First-principles data

At the hybrid DFT (HSE06) level, a C dangling bond (backed by three Si) with added OH near the interface of Al2O3 on 4H-SiC(0001) (1.1 Å into the 4H-SiC from interface 2, the C face, (000-1), of 4H-SiC against Al2O3) (remark: one site in one model; shallow levels aren't counted; a lower structure may be missing; the passivant also bonds to other atoms; the passivant doesn't stay bonded at the defect; the defect moves or rebonds away from this site; its depth differs with its charge) shows a favored charge state with the Fermi energy at the 4H-SiC VBM of 1 e and a q(E_F = E_C), 4H-SiC of 0.00 e.
According to hybrid DFT (HSE06), scandium incorporated on the gallium sublattice next to zinc incorporated on the gallium sublattice in α-GaN (charge 0, spin 1/2, about Cs symmetry, nucleus: Zn with 4 N at 1.97 to 2.22 Å, part of the defect, 2.22 Å from the atom with the most spin) has an eQV_zz/h (⁶⁷Zn) of 47.9 MHz, an EFG asymmetry (V_xx − V_yy)/V_zz of 0.04, a net unpaired spin inside the atomic Voronoi polyhedron of 0.037 electrons, a s contribution to the site's PAW-sphere spin magnetisation of -0.012 electrons, a p-orbital spin population in the atom's PAW sphere of 0.013 electrons and a d-projected spin magnetization within the atom's PAW sphere of 0.039 electrons.
At the HISS level, an interstitially incorporated O2 molecule in amorphous gallium-zinc oxide (Ga:Zn molar ratio of 1:1) (remark: a learned potential made the glass; not checked against measurements, and a related check on crystals missed) shows a (0/-2) transition level SD over void-adjacent sites of 0.18 eV, a (0/-1) transition level SD over void-adjacent sites of 0.31 eV and a (-1/-2) transition level SD over void-adjacent sites of 0.32 eV.
At the RPBE//r2SCAN+rVV10 level, O-adsorbed Rh(111) (θ = 24.1 O/nm², initially adsorbate-free surface) (0.75 nm² supercell) (remark: a rebuilt layer, which a real surface needn't reach; r2SCAN+rVV10 missed its lab check on level shifts; r2SCAN+rVV10's magnetism here may be an artefact) shows a WF of 5.43 eV and a Δφ vs. the unmodified surface of 0.44 eV.
According to r2SCAN ΔSCF on r2SCAN+rVV10 geometries, a Si atom (in H2ISi; bonded to 2 H and I, and to Ti of the surface) of the adsorbed product of the step SiH2I2 → SiH2I* + I* on clean TiN(100) surface (adsorbed at a surface density of 0.86 × 10¹⁴ per cm²) (remark: its lab check passed, but had no case like this; the program warned about the relaxation's electronic state; the product may have lower forms) has a Si 2p3/2 binding energy (referenced to the Fermi level, calibrated to one measured line) of 100.17 eV.
At the r2SCAN+rVV10 on rev-vdW-DF2 geometries level, an ordered monolayer of the phosphonic acid C4H11O3P (R-PO(OH)2 → RPO3H* + ½ H2, R = butyl) on pristine ZrN(100) (3.18 molecules per square nanometre, with 1 in the computational cell) (remark: this kind of calculation missed its lab check; such changes were mostly too negative) shows a Φ_coated − Φ_uncoated of 0.34 eV.
At the DD-r2SCAN level, carbon incorporated on the oxygen sublattice next to scandium incorporated on the hafnium sublattice in ZrHfO4 (Pc, No. 7) (ordered alloy, lowest-energy configuration for each charge state) (remark: the spin is unsure; not checked against measurements) shows a relaxation volume in charge state +1 with the Fermi level at the valence band maximum of 3.3 Å3, a defect relaxation volume in charge state +1 at E_F = E_CBM of 5.5 Å3, a rate of change of the formation energy with equibiaxial tensile strain in (001), charge +1, Fermi level at the top of the valence band of -52 meV/% and a dE_f/dε (uniaxial stress ∥ [100], tensile ε > 0, q = +1, E_F = E_VBM) of 25 meV/%.
At the HISS level, a Si vacancy near the heterointerface of Si0.75Ge0.25 coherently grown on Si(001) (depth in Si0.75Ge0.25 = 3.4 Å, relative to interface 1) (remark: one site in one model; one charge is only metastable; the same calculation in HSE06 missed its lab check) shows a defect transition level (+2/+1) above E_V of Si0.75Ge0.25 of -0.17 eV.
At the HSE06-D3(BJ)//r2SCAN+rVV10 level, the etch step (*Si)(*SiH)2Si• + PF5(g) → (*Si)(*SiH)2SiF + PF4(g) (the dangling bond taking F from PF5) on hydrogen-terminated silicon (110) with one Si-H bond per top-layer atom (cell area 1.25 nm²) (remark: this method missed its lab check on barriers; semilocal DFT tends to lower or remove radicals' barriers) shows an activation energy E_a with respect to the adsorbed reactant state of 0.61 eV, an E_TS (relative to separated reactants) of 0.47 eV, a reverse barrier height measured from the adsorbed product state of 0.89 eV and an overall activation energy (maximum energy rise from any state to any later state, desorption included) of 0.61 eV.
According to r2SCAN on HSE06 geometries, an aluminum vacancy defect next to hydrogen in an interstitial position in theta-Al2O3 (charge +1, spin 3/2, on the Al site with 4 O at a mean 1.77 Å, about Cs symmetry, nucleus: Al with 4 O at 1.75 to 1.80 Å, 3.38 Å from the atom with the most spin, mean of 2 alike) has a ²⁷Al C_Q of -8.11 MHz and a net unpaired spin inside the atomic Voronoi polyhedron of -0.003 electrons.
At the DFT (r2SCAN) level, a Ge dangling bond (backed by two Ge and one O) with added Cl near the interface of GeO2 on Ge(001) (0.8 Å into the Ge from interface 1) (remark: one site in one model; the site was built around H, so may be tight; a lower structure may be missing; not checked against measurements) shows an E_b(Cl) at constant q = 0 (vs. free Cl atom, E_b > 0 means bound) of 2.84 eV, a Cl detachment energy to a free atom (electron chemical potential at the Ge valence band top, positive if bound) of 2.84 eV, a chlorine binding energy referenced to the free atom for a Fermi level in the middle of the germanium band gap (positive when bound) of 2.75 eV and a chlorine binding energy referenced to the free atom for a Fermi level at the germanium conduction band edge (positive when bound) of 2.62 eV.
According to TASK, Al_Zr point defect close to the interface of amorphous ZrO2 on amorphous Al2O3 (a-ZrO2 side, 0.7 Å from interface 1, site with 7 O nearest neighbors) (remark: one site in one model; includes a wider rearrangement of the stack; involves a charge at which the stack's own anions bond to each other; the same calculation in HSE06 missed its lab check) has a (+1/-1) charge transition level above the VBM of amorphous ZrO2 of 0.12 eV.
According to hybrid DFT (HSE06), S on O's site next to Sc on Hf's site in monoclinic HfO2 (P21/c) (in its lowest form at each charge) (remark: not checked against measurements) has a change in defect formation energy at -1.5% volumetric strain under hydrostatic deformation, charge state -1, Fermi level at the VBM of 100 meV, a change in defect formation energy at +1.5% volumetric strain under hydrostatic deformation, charge state -1, Fermi level at the VBM of -122 meV, an E_form(ε_biax = -2%) − E_form(ε_biax = 0), (001) plane, q = -1, E_F = E_V of 633 meV, an E_form(ε_biax = +2%) − E_form(ε_biax = 0), (001) plane, q = -1, E_F = E_V of -551 meV, a ΔE_f (q = -1, E_F = E_VBM) at -1% strain under uniaxial stress along [100] of 51 meV and a ΔE_f (q = -1, E_F = E_VBM) at +1% strain under uniaxial stress along [100] of -58 meV.
According to r2SCAN-D4/SMD//B3LYP-D4 with no outer waters and a literature proton hydration energy, [Cu(C2H6O2)(H2O)5]²⁺(aq) + e⁻ ⇌ [Cu(C2H6O2)(H2O)2]⁺(aq) + 3 H2O (ligand, in any protonation state: ethylene glycol) (remark: the same calculation in ωB97M-V/SMD missed its lab check; the method's mean absolute error on like measurements is 0.26 V) has an E°_red (vs. SHE) of 0.26 V.
According to HSE06 on r2SCAN geometries, H_i at the 30° Cd-core Shockley partial in CdTe (F-43m, No. 216) (Burgers vector 1/6⟨112⟩, line along ⟨110⟩, glide plane (111), core structure: glide set, unreconstructed, one defect per 18.5 Å of line) (remark: the same calculation in r2SCAN missed its lab check in Si; includes the potential of a charged line, which depends on the cell) has a dislocation binding energy for a Fermi level 0.38 eV above the valence band maximum, positive if attractive of -0.06 eV and a dislocation binding energy for a Fermi level 1.46 eV above the valence band maximum, positive if attractive of 1.72 eV.
According to LAK on r2SCAN geometries, InSb (F-43m) with Se on 3.12% of the Sb sites (4.5×10²⁰ cm⁻³) (periodic array of neutral dopants, at the undoped r2SCAN+rVV10 lattice, no spin-orbit coupling) (remark: not checked against measurements; the sampled k-points may miss some valleys) has an E_F − E_CBM of the pure host at equal electron concentration with a homogeneous compensating background charge of 0.859 eV.
According to RPBE//r2SCAN+rVV10, the reaction O-H* + O-Sn(OMe)3* → (O)2Sn(OMe)2* + MeOH (later ligand exchange; following O-H* + Sn(OMe)4 → O-Sn(OMe)3* + MeOH; the grafted Sn is bonded to one O and one OH of the surface) on amorphous SiO2 surface with 4.1 OH groups per square nanometer (cell area 1.45 nm²) (remark: r2SCAN+rVV10 missed its lab check on barriers; one patch of a glass that a learned potential made) has an activation energy E_a of 0.60 eV, an E_a,rev (from adsorbed products) of 0.51 eV and an overall activation energy (maximum energy increase from any state to any later state, including desorption) of 0.60 eV.
According to binary-encounter-Bethe (BEB) theory on G0W0 levels//ωB97X-D3(BJ), gaseous Cr(OH) (name: hydroxochromium) (remark: not checked against measurements) has a maximum total EI cross section of 7.07 Å² and an electron energy at the peak of the ionisation cross section of 86 eV.
According to DD-PBE0 on HSE06 geometries, calcium incorporated on the aluminum sublattice next to magnesium incorporated on the aluminum sublattice in w-AlN (charge -1, spin 1/2, about Cs symmetry, nucleus: Al with 4 N at 1.87 to 1.90 Å, 4.5 Å from the atom with the most spin, mean of 2 alike) (remark: rough, as it's sensitive to the k-mesh; the isotropic part lacks core polarization) has an isotropic component of the aluminum-27 hyperfine interaction of 3.55 MHz and an axial part b of the aluminum-27 hyperfine interaction (A∥ = A_iso + 2b) of 1.45 MHz.
According to HSE06 on r2SCAN geometries, an O atom (bonded to 3 In and 1 Zn; 3.00 Å from the defect) at interstitial H (charge +1; as a hydroxyl; nearest metals In at 2.5 Å, Ga at 2.5 Å, In at 2.6 Å, In at 2.7 Å and Zn at 2.8 Å) in amorphous In-Ga-Zn oxide (In:Ga:Zn = 3:1:2) (remark: such values missed their lab check; a learned potential made the glass) has a nuclear quadrupole coupling constant C_Q of ¹⁷O of -2.59 MHz.
At the DFT (r2SCAN) level, W substituting for Cu at the coincidence interface of Al-terminated θ-CuAl2(001) with O-terminated α-quartz SiO2(0001) (most stable site, one solute atom per 1.08 nm², matched at 3:5 surface cells, rotated by 15°, SiO2 strained by 3.5% and -0.4%) (remark: an idealized interface, with no sites tried inside the SiO2; the partner has distorted) shows a shortest W–Al interatomic distance involving the solute of 2.50 Å, a shortest W–Cu interatomic distance involving the solute of 2.67 Å, a net Bader charge of the W solute of -3.60 e and a V_Voronoi of the W solute of 15.0 Å3.
At the r2SCAN-D4/SMD//B3LYP-D4 level, Sn-O scission by H3PO4(aq) in Sn(OH)3-OSn(OH)2CH3 (Sn-oxo resist cluster model) (microsolvated by 3 extra waters, 1 mol/L etchant, metal binds the entering ligand first) (remark: this method missed its lab check; includes the metal's uptake of water; the metal may hold too few waters; forms with a further bridge, which can be much lower, were left out) shows a reactant-complex free energy at 25 °C, referenced to the free reactants of -75.7 kJ mol⁻¹, a Gibbs energy of activation Δ‡G for TS1 measured from the isolated reactants (formation of the Sn-O bond, 25 °C) of -48.7 kJ mol⁻¹ and a Gibbs free energy of the product complex relative to the separated reactants at 25 °C of -94.3 kJ mol⁻¹.
According to LC-ωPBE-D3(BJ)/SMD//B3LYP-D4, the aqueous reaction H3PO4 + Sn(OH)3(OSnF3) → SnF3(OP(O)(OH)2) + Sn(OH)4 (undissociated molecules at 1 mol/L in pure water, no explicit solvent) (remark: checked against only a few measurements) has a Gibbs free energy of reaction at 25 °C of 8.9 kJ mol⁻¹.
At the PBEsol ΔSCF on r2SCAN geometries level, an N atom (bonded to 6 Ti at 2.05 to 2.20 Å; bonded to the added Ti; in the electrode's outer plane) at Ti on Hf's site (2.1 Å into the amorphous HfO2 from the electrode's outer plane) in a stack of TiN(001)/a-HfO2/TiN(001) MIM structure (remark: atoms' shifts narrowly missed their lab check; one small model of the interface; the stack has a lower, rebuilt form) shows a N 1s BE (vs. E_F, calibrated to one measured line) of 397.58 eV, a N 1s core-level shift relative to the mean binding energy inside the defect-free electrode of 0.22 eV, an initial-state N 1s CLS vs. the mean electrode-interior line without the defect of 0.18 eV and a final-state contribution to the N 1s core-level shift relative to the mean line inside the electrode without the defect of 0.04 eV.
According to DFT (r2SCAN), F on O's site in amorphous In-Ga-Zn oxide (In:Ga:Zn = 1:4:1) (at an O site originally bonded to Zn at 1.96 Å, Zn at 1.98 Å, Ga at 2.02 Å, In at 2.17 Å) (remark: a learned potential made the glass; not checked against measurements; one site in one model) has a Fermi level, counted upwards from the conduction band minimum, at which the ion takes two electrons and parts into a neutral O vacancy and a distant ion (charge +1) of 0.52 eV.
According to DD-PBE0 on HSE06 geometries, a lattice vacancy next to hydrogen in an interstitial position in diamond-cubic Ge (Fd-3m, No. 227) (expt. lattice, Q = -2, spin state S = 1/2, point symmetry ≈ Cs) (remark: probably depends on the cell's size; sensitive to the k-mesh) has a total germanium spin population of 0.98 electrons and a total hydrogen spin population of 0.02 electrons.
According to rev-vdW-DF2, the reaction N2H4* → 2 NH2* on Ru(10-15) precovered with 1.2 dmpd per nm² (1.69 nm² cell, dmpd: 2,4-dimethylpentadienyl) (remark: this method missed its lab check on clean surfaces' barriers; any barrier to entering the layer is left out) has an E_a,app (from the gas-phase reactant) of -1.25 eV.
At the ωB97M-V//ωB97X-D3(BJ) level, the gas-phase dissociative electron attachment e⁻ + TiH(iPr)3 → TiH(iPr)2⁻ (rearranged) + iPr (remark: not checked against measurements) shows a minimum energy thermochemically required for the reaction at 0 K of 1.62 eV.
According to DFT (r2SCAN), a vacant As site close to the coherent, pseudomorphic Al0.25Ga0.75As/GaAs(001) interface (9.2 Å into the GaAs from interface 1, site bonded to 4 Ga) (remark: one site in one model; shallow levels aren't counted; the defect moves or rebonds away from this site) has a stable defect charge at E_F − E_V = 0, with E_V that of GaAs of 1 e and a thermodynamically stable charge state at E_F = E_CBM in GaAs of -3 e.
At the rev-vdW-DF2//r2SCAN+rVV10 level, the removal of one surface atom as CF2(g) on initially bare diamond(100), with symmetric dimers (2×1), after adsorbing 11.9 HF per nm² (1.01 nm² cell) (remark: not checked against measurements; an upper bound; r2SCAN+rVV10's magnetism here may be an artefact) shows a ΔE_removal at the most favorable site found, with any ligands drawn from the surface of 8.28 eV.
At the r2SCAN+rVV10 level, a bilayer of GaSe-type Ga2SSe (S-Ga-Ga-Se from the bottom) in AbbA BccB stacking (bottom-up stacking notation, uppercase anions) (remark: not checked against measurements) shows a valence-band maximum (VBM) energy referenced to the upper vacuum level, at a fraction 0.17 of the path from Γ to K of -5.740 eV, a proportion of the valence-band-edge state localised in layer 1 from the bottom of 64 %, a proportion of the valence-band-edge state localised in layer 2 from the bottom of 36 %, a conduction band minimum at M relative to the top vacuum level of -3.619 eV, a share of the CBM partial charge density in layer 1 from the bottom of 18 % and a share of the CBM partial charge density in layer 2 from the bottom of 82 %.
According to ωB97M-V//ωB97X-D3(BJ), the product complex of the gas-phase protolysis Rh(CH2CHCHCH2)Cp + CH3SH → Rh(CH2CHCHCH2)(CH3S) + CpH (multiplicity: singlet) (remark: not checked against measurements) has a ΔH(298 K) relative to separated reactants of 32.8 kJ mol⁻¹.